Computed values

K2NaAlF6 (space group Fm-3m) (+2% biaxial strain in the (111) plane) was studied in DFT (r2SCAN), where its elastic strain energy equals 3.278 meV per atom and its average in-plane stress (tensile positive) equals 1.932 GPa. Within PBEsol+D3(BJ), ordered AlAs₀.₅Sb₀.₅ (space group R3m) (+2% biaxial strain parallel to (112̄0)) is found to have an elastic strain energy of 8.369 meV per atom and an average in-plane stress (tensile positive) of 2.557 GPa. MoCoAl10 (space group R-3) (-1.5% uniaxial strain along [1-100], other dimensions held) was studied in EAM (force field) (remark: doubtful: it relaxed to a cell whose proportions differ from the given one's by over 8%), where its elastic strain energy equals 1.650 meV per atom and its tension-positive uniaxial stress equals -2.193 GPa. Within PET-MAD-S 1.6 (machine-learned potential), Mg3Al2O6 (space group R3m) (+1.6% biaxial strain in the (0001) plane) is found to have an elastic strain energy of 5.456 meV per atom and an average in-plane stress (tensile positive) of 5.083 GPa. ordered In₀.₅Ga₀.₂₅Al₀.₂₅As (space group Pmm2) ((010) biaxial strain, ε_∥ = +3.6%, ε_⊥ = 0) was studied in CHGNet 0.3.0 (machine-learned potential), where its elastic strain energy equals 19.47 meV per atom and its average in-plane stress (tensile positive) equals 3.000 GPa. Cu3Au-type PdAu₃ ([001] axis strained uniaxially by -3%) was studied in EAM (force field), where its elastic strain energy equals 2.389 meV per atom and its tension-positive uniaxial stress equals -1.478 GPa. ordered Sn₀.₅Ge₀.₅ (space group C2/m) (+0.75% biaxial strain parallel to (001)) was studied in GFN1-xTB (tight binding), where its elastic strain energy equals 1.523 meV per atom and its average in-plane stress (tensile positive) equals 1.572 GPa. delafossite CuAlO2 (space group R-3m) (+2.4% biaxial strain in the (0001) plane, other dimensions held) was studied in DFT (LDA), where its elastic strain energy equals 12.90 meV per atom and its average in-plane stress (tensile positive) equals 8.490 GPa. Within r2SCAN+rVV10, NbTiSe₃Te (space group P3m1) (+0.75% biaxial strain parallel to (0001)) is found to have an elastic strain energy of 1.210 meV per atom and an average in-plane stress (tensile positive) of 1.219 GPa. AuTeI (space group P21/c) (+1.5% biaxial strain in the (010) plane) was studied in PBE+D3(BJ), where its elastic strain energy equals 1.272 meV per atom and its average in-plane stress (tensile positive) equals 0.438 GPa. wurtzite AlN (uniaxial ε_[112̄0] = +2.4%, ε_⊥ = 0) was studied in MEAM (force field), where its elastic strain energy equals 5.560 meV per atom and its tension-positive uniaxial stress equals 6.662 GPa. Within optB88-vdW, ordered Zr₀.₅Ti₀.₅NI (space group Pmm2) ([100] axis strained uniaxially by -1.6%) is found to have an elastic strain energy of 2.773 meV per atom and a tension-positive uniaxial stress of -2.408 GPa. Within GFN1-xTB (tight binding), In4P3As (space group R3m) (+1.12% shear strain between [1-100] and [0001]) is found to have an elastic strain energy of 0.201 meV per atom and a shear stress component of 0.214 GPa. A sheet of Sb2SeTe2 (+3% biaxial strain in its plane) was studied in PET-OMat-S (machine-learned potential), where its elastic strain energy equals 12.05 meV per atom and its mean normal membrane stress (tension positive) equals 1.921 N/m. Within DFT (LDA), SnSb₂O₆ (space group R3) ([112̄0] axis strained uniaxially by +0.5%) is found to have an elastic strain energy of 0.035 meV per atom and a tension-positive uniaxial stress of 0.139 GPa. MoSiC₂ (space group P6₃mc) (+1% biaxial strain parallel to (0001)) was studied in PW91, where its elastic strain energy equals 3.151 meV per atom and its average in-plane stress (tensile positive) equals 4.383 GPa. Within Tersoff (force field), zinc-blende Si₀.₅Ge₀.₅ (+1.6% biaxial strain parallel to (110)) is found to have an elastic strain energy of 6.276 meV per atom and an average in-plane stress (tensile positive) of 2.880 GPa. Within PET-MAD-S 1.6 (machine-learned potential), Sc2InN3 (space group P-3m1) (+2.4% biaxial strain in the (0001) plane) is found to have an elastic strain energy of 18.16 meV per atom and an average in-plane stress (tensile positive) of 9.942 GPa. PbSnNb₂O₆ (space group P4/mmm) (+2.4% biaxial strain parallel to (100)) was studied in DFT (PBEsol) (remark: doubtful), where its elastic strain energy equals 16.48 meV per atom. W₂Mo (space group Fmmm) ([100] axis strained uniaxially by -1.5%) was studied in PET-OMat-S (machine-learned potential), where its elastic strain energy equals 4.402 meV per atom and its tension-positive uniaxial stress equals -5.871 GPa. HfSnS₄ (space group Cmmm) (+1% biaxial strain parallel to (001)) was studied in DFT (PBE), where its elastic strain energy equals 1.469 meV per atom and its average in-plane stress (tensile positive) equals 1.077 GPa. Within DFT (r2SCAN), HfRhGe (space group P6̄2m) (+1% biaxial strain parallel to (0001)) (remark: doubtful) is found to have an elastic strain energy of 1.842 meV per atom. In₂AlAsSb₂ (space group P3m1) (+3% biaxial strain parallel to (0001)) was studied in DFT (LDA), where its elastic strain energy equals 17.47 meV per atom and its average in-plane stress (tensile positive) equals 2.968 GPa. ordered Zn₀.₅Cd₀.₅Te (space group P4̄m2) (+3.6% biaxial strain parallel to (001)) was studied in DFT (r2SCAN), where its elastic strain energy equals 12.20 meV per atom and its average in-plane stress (tensile positive) equals 1.693 GPa.